r2SCAN+rVV10 predicts that glassy GeSbSe (atomic ratio Ge:Sb:Se = 15:20:65) (remark: a learned potential made the glass) has a mass density of 4.695 g/cc, a Young's modulus of 17.7 GPa, an average atomic coordination of 2.55, a mean nearest-neighbour bond distance of 2.505 Å and a formation energy per atom of -0.191 eV atom⁻¹. r2SCAN+rVV10 predicts that amorphous Zn55Ge30In15 oxide (remark: a learned potential made the glass) has a mass density of 5.307 g/cc, a Young's modulus of 83.3 GPa, an average coordination number of the cations of 4.45, a mean nearest-neighbour bond distance of 1.954 Å and a formation energy per atom of -1.68 eV atom⁻¹. DFT (r2SCAN) predicts that amorphous Si55Al27Y18 oxynitride with 20% N (remark: a learned potential made the glass) has a formation energy per atom of -2.706 eV atom⁻¹. r2SCAN with HSE06's shift predicts that glassy GeTeS (atomic ratio Ge:Te:S = 50:27:23) (remark: a learned potential made the glass; this method failed a lab check: Tauc gap, between like materials) has a computed E_Tauc of 0.419 eV. r2SCAN+rVV10 gives glassy La19Ti14.6Ge2.9O63.5 (remark: a learned potential made the glass) a mass density of 5.351 g/cc, a Young's modulus of 93.7 GPa, an average coordination number of the cations of 6.26, a mean nearest-neighbour bond distance of 2.272 Å and a formation energy per atom of -3.48 eV atom⁻¹. r2SCAN with HSE06's shift predicts that glassy Zr29.6La10.4O30N30 (remark: a learned potential made the glass) has a computed E_Tauc of 2.90 eV and a n(633 nm) of 2.570. hybrid DFT (HSE06) predicts that glassy Al19.5La14Si5.4O61.1 (remark: a learned potential made the glass) has a computed band gap Eg including band-tail states of 5.52 eV. DFT (r2SCAN) predicts that melt-quenched amorphous FeCoNiB (atomic ratio Fe:Co:Ni:B = 68:14:8:10) (remark: a learned potential made the glass) has a mass density of 7.750 g/cc, an average atomic coordination of 12.5, a mean nearest-neighbour bond distance of 2.518 Å and a formation energy per atom of 0.0583 eV atom⁻¹. DFT (r2SCAN) gives glassy SiSeS (atomic ratio Si:Se:S = 15:62:23) (remark: a learned potential made the glass) a static k value of 6.25. r2SCAN with HSE06's shift gives glassy AsSbSe (atomic ratio As:Sb:Se = 5:35:60) (remark: a learned potential made the glass; this method failed a lab check: Tauc gap, between like materials) a computed E_Tauc of 1.41 eV. r2SCAN+rVV10 predicts that glassy GeSiTeSe (atomic ratio Ge:Si:Te:Se = 5:15:45:35) (remark: a learned potential made the glass) has a mass density of 4.555 g/cc, a Young's modulus of 15.7 GPa, an average atomic coordination of 2.46, a mean nearest-neighbour bond distance of 2.507 Å and a formation energy per atom of -0.126 eV atom⁻¹. DFT (r2SCAN) gives glassy Si28.3Y12.7O26N33.1 (remark: a learned potential made the glass) a static k value of 12.0. r2SCAN with HSE06's shift predicts that amorphous Si59Mg41 oxynitride with 9% N (remark: a learned potential made the glass) has a computed E_Tauc of 5.82 eV and a n(633 nm) of 1.616. DFT (r2SCAN) gives melt-quenched amorphous FeZrB (atomic ratio Fe:Zr:B = 70:16:14) (remark: a learned potential made the glass) a mass density of 7.248 g/cc, an average atomic coordination of 12.1, a mean nearest-neighbour bond distance of 2.608 Å and a formation energy per atom of 0.00887 eV atom⁻¹. DFT (r2SCAN) gives glassy La18.1Si8Ta5.4Al4.7O63.8 (remark: a learned potential made the glass) a formation energy per atom of -3.39 eV atom⁻¹. DFT (r2SCAN) gives amorphous Si83B17 oxide (remark: a learned potential made the glass) a static k value of 3.77. r2SCAN+rVV10 gives amorphous Si72B22Mg6 oxynitride with 36% N (remark: a learned potential made the glass) a mass density of 2.589 g/cc, a Young's modulus of 121 GPa, an average coordination number of the cations of 3.84, a mean nearest-neighbour bond distance of 1.662 Å and a formation energy per atom of -2.14 eV atom⁻¹. DFT (r2SCAN) predicts that melt-quenched amorphous ZrNbAlB (atomic ratio Zr:Nb:Al:B = 53:14:8:25) (remark: a learned potential made the glass) has a mass density of 6.205 g/cc, an average atomic coordination of 11.5, a mean nearest-neighbour bond distance of 2.908 Å and a formation energy per atom of -0.195 eV atom⁻¹. r2SCAN+rVV10 predicts that glassy GeSbTeSe (atomic ratio Ge:Sb:Te:Se = 10:28:5:57) (remark: a learned potential made the glass) has a mass density of 4.944 g/cc, a Young's modulus of 16.5 GPa, an average atomic coordination of 2.58, a mean nearest-neighbour bond distance of 2.576 Å and a formation energy per atom of -0.183 eV atom⁻¹. r2SCAN+rVV10 predicts that amorphous Ta63Bi25W7Zr5 oxide (remark: a learned potential made the glass) has a mass density of 7.696 g/cc, a Young's modulus of 74.1 GPa, an average coordination number of the cations of 5.67, a mean nearest-neighbour bond distance of 2.054 Å and a formation energy per atom of -2.68 eV atom⁻¹. r2SCAN+rVV10 predicts that glassy Ti30.5Al3.4O66.1 (remark: a learned potential made the glass) has a mass density of 3.858 g/cc, a Young's modulus of 128 GPa, an average coordination number of the cations of 5.55, a mean nearest-neighbour bond distance of 1.932 Å and a formation energy per atom of -3.28 eV atom⁻¹. hybrid DFT (HSE06) predicts that glassy GeTe (atomic ratio Ge:Te = 16:84) (remark: a learned potential made the glass) has a computed gap without tail states of 1.18 eV. r2SCAN with HSE06's shift predicts that glassy GeSiTeS (atomic ratio Ge:Si:Te:S = 5:14:45:36) (remark: a learned potential made the glass) has a n(1550 nm) of 2.973. r2SCAN with HSE06's shift predicts that glassy Al27.4Si14.7O32.4N25.5 (remark: a learned potential made the glass) has a computed E_Tauc of 4.81 eV and a n(633 nm) of 1.831.